HSE run on N_O with added H near the a-HfO2/a-In3GaZn2O8 interface, 2.6 Å into the a-In3GaZn2O8 from interface 1 (remark: one site in one model) finished: net magnetic moment (spin only) in charge state 0 = 0.00 μB
HSE run on interstitial hydrogen near the 4H-SiC(1-100)/SiO2 interface, amorphous SiO2 layer, 5.6 Å away from interface 2, bonded to 1 oxygen atom(s) when the charge is +1 and 1 when it is -1 (remark: one site in one model) finished: net magnetic moment (spin only) in charge state +1 = 0.00 μB, d_min of the H atom (bond to O, q = +1) = 0.973 angstrom, Q(H) from IAO analysis, charge state +1 = 0.44 e
HSE run on Cr_W in free-standing monolayer 2H-WTe2 (remark: may be a broken-symmetry spin state; such sites, shapes and spins missed their lab check) finished: total spin magnetisation (q = +1) = 1 μB, total spin magnetisation (q = 0) = 0.0 μB, total spin magnetisation (q = -1) = 1 μB, total spin magnetisation (q = -2) = 2 μB
HSE run on complex of one oxygen vacancy and 2 hydrogen atoms near the interface of orthorhombic-phase HfO2(100) on amorphous SiO2, within orthorhombic-phase HfO2 at a distance of 0.7 Å from interface 1 (remark: one site in one model) finished: net magnetic moment (spin only) in charge state +1 = 1 μB, largest atomic Hirshfeld spin population, on Hf, charge state +1 = 0.36 μB
HSE run on oxygen vacancy near the interface of germanium (110) with GeO2, interface 1, depth 0.3 Å into a-GeO2, 2 germanium neighbors (remark: one site in one model; a charge may be bound only by the small cell) finished: net magnetic moment (spin only) in charge state -2 = 0.00 μB, shortest Ge-Ge distance across the vacancy in charge state -2 = 2.50 angstrom
HSE run on interstitial K near the interface of HfO2/SiO2 on Si(001) (model 2), 3.2 Å into the amorphous SiO2 from interface 4, the lower (001) face of Si against SiO2, bonded to 5 O at charge +1 (remark: one site in one model) finished: net magnetic moment (spin only) in charge state +1 = 0.00 μB, d_min of the K atom (bond to O, q = +1) = 2.758 angstrom, Q(K) from IAO analysis, charge state +1 = 0.90 e
r2SCAN+rVV10 run on one Ne atom on free-standing monolayer 1H-MoS2 with a vacancy of one Mo and three of its S neighbours (cut from the upper face), in its physisorption well on the way out below (remark: the defect has reconstructed, with an atom moved to another site) finished: M_tot (spin) = 0.00 μB
HSE run on N_Si with additional H near the SiO2/Si(001) interface of model 2, 0.8 Å into the a-SiO2 from interface 1 (remark: one site in one model) finished: net magnetic moment (spin only) in charge state -1 = 1 μB, largest atomic Hirshfeld spin population, on N, charge state -1 = 0.65 μB
r2SCAN+rVV10 run on one He atom on a free-standing trigonal-prismatic (1H) MoS2 monolayer with one upper-plane S atom exchanged for O, physisorbed at its equilibrium site on the upper side finished: M_tot (spin) = 0.00 μB
HSE run on near-interfacial oxygen vacancy in the SiO2/GaN(1-100) system, interface 1, depth 5.4 Å into a-SiO2, 2 silicon neighbors (remark: one site in one model) finished: net magnetic moment (spin only) in charge state +2 = 0.00 μB, shortest Si-Si distance across the vacancy in charge state +2 = 4.42 angstrom
HSE run on Ga vacancy with added 2 H near the interface of pseudomorphic Al0.25Ga0.75N on GaN(0001), 4.2 Å into the Al0.25Ga0.75N from interface 1, the Ga face, (0001), of GaN against Al0.25Ga0.75N (remark: one site in one model; a broken-symmetry spin state) finished: net magnetic moment (spin only) in charge state +1 = 0.00 μB, largest atomic Hirshfeld spin population, on N, charge state +1 = 0.74 μB
HSE run on vacant O site near the interface between SiO2 and relaxed Si0.75Ge0.25(001), interface 1, depth 0.0 Å into a-SiO2, 2 silicon neighbors (remark: one site in one model) finished: net magnetic moment (spin only) in charge state 0 = 0.00 μB, shortest Si-Si distance across the vacancy in charge state 0 = 2.42 angstrom
RPBE-D3(0) on r2SCAN+rVV10 geometries run on one Cl atom on free-standing monolayer h-BN, single B vacancy with 3 rim atoms replaced by O, activated complex for permeation (remark: bonds of the sheet break open) finished: M_tot (spin) = 1 μB
HSE run on Si dangling bond (backed by two Si and one O) with added O near the interface of Al2O3 on Si(001), depth 0.6 Å in the Si, lower (001) face against Al2O3, interface 2 (remark: one site in one model; the passivant also bonds to other atoms) finished: net magnetic moment (spin only) in charge state -1 = 0.00 μB, d_min of the O atom (bond to Si, q = -1) = 1.615 angstrom, Q(O) from IAO analysis, charge state -1 = -0.90 e
HSE run on near-interface H interstitial at HfO2 on GaAs(110), 1.7 Å into the amorphous HfO2 from interface 2, the lower (110) face of GaAs against HfO2, bonded to 1 O at charge +1, bonded to 1 Ga + 1 Hf at charge -1 (remark: one site in one model) finished: net magnetic moment (spin only) in charge state +1 = 0.00 μB, d_min of the H atom (bond to O, q = +1) = 0.993 angstrom, Q(H) from IAO analysis, charge state +1 = 0.38 e
HSE run on nitrogen on the oxygen site near the interface of a-Al2O3 on a-InGaZnO4, 1.8 Å deep in the a-InGaZnO4 layer measured from interface 2, bonded to 2 In and 2 Zn (remark: one site in one model) finished: net magnetic moment (spin only) in charge state +1 = 0.00 μB, d_min of the N atom (bond to O, q = +1) = 1.503 angstrom, Q(N) from IAO analysis, charge state +1 = -0.89 e